Computed values

Ba2LaRuO6 [R-3], Ru-site Se, site fraction 1/4
functional: r²SCAN+rVV10
remark: not the ground state
substitution energy: 1.89 eV

Ga2Al4As5Sb [R3]
functional: CAM-B3LYP
calculated widest gap near the Fermi level: 3.980 eV
calculated gap between filled and empty levels: 3.980 eV